First-principles data

At the r2SCAN level, SnPSe (Immm, No. 71) shows a lowest zone-centre optic mode frequency (negative when imaginary) of -73.01 cm⁻¹.
At the r²SCAN+D3(BJ)-ATM level, CsHSe (P21/m, No. 11) shows a lowest zone-centre optic mode frequency (negative when imaginary) of 19.79 cm⁻¹, an average high-frequency dielectric constant of 2.906 and a zero-frequency electronic refractive index (directional average) of 1.705.
According to EAM (force field), AgCu3Al2 (P3m1, No. 156) has an incompressibility of 109 GPa.
At the r2SCAN level, RuPSe (P21/c) (on the lattice of RuAsSe) shows a calculated minimum direct band gap of 0.848 eV.
According to GFN1-xTB (tight binding), B5N4P (I-4m2, No. 119) has a lowest zone-centre optic mode frequency (negative when imaginary) of 260.2 cm⁻¹.
At the HSE06 level, In2Ga2AlSb5 (I-4m2) shows a calculated minimum direct band gap of 0.727 eV and a hole eff. mass (directional harmonic avg.) of 0.096 m_0.
At the AM05 level, SrRhGa (P4/nmm, No. 129) (-1.5% biaxial strain in the (001) plane) shows a density of states within about 0.2 eV of the Fermi energy of 0.358 states/eV per atom, a total energy per atom referenced to zero strain of 4.085 meV per atom and a mean in-plane stress (negative in compression) of -1.752 GPa.
At the LDA level, SnAsSe (Pnna, No. 52) shows a cell volume per atom of 27.0 Å3/atom.
According to HSE06, Na2B2ZrO6 (R-3m, No. 166) has a cell volume per atom of 11.7 Å3/atom.
According to PET-OMAD-S (machine-learned potential), Rb2AuCuS2 (C2/m, No. 12) has a lowest zone-centre optic mode frequency (negative when imaginary) of 43.51 cm⁻¹.
At the HSE06+D3(BJ) level, TiTe3 (P21/m, No. 11) shows a density of states within about 0.2 eV of the Fermi energy of 0.230 states/eV per atom.
According to r2SCAN, Ga8P3As4Sb (Pm, No. 6) has an effective mass of electrons of 0.08 m_0.
According to r2SCAN, Cs2HfBr5I (I4mm, No. 107) (remark: without LO-TO splitting) has a maximum zone-center phonon frequency (no LO-TO splitting) of 196 cm⁻¹.
According to PBEsol, PtRuNi2Si2 (P4mm, No. 99) has a cell volume per atom of 12.2 Å3/atom.
According to BEEF-vdW, Hf3TiCN3 (P4/mmm, No. 123) has a density of states within about 0.2 eV of the Fermi energy of 0.326 states/eV per atom.
According to HSE06, KBa2ReO6 (Fm-3m, No. 225) has a calculated minimum direct band gap of 3.214 eV.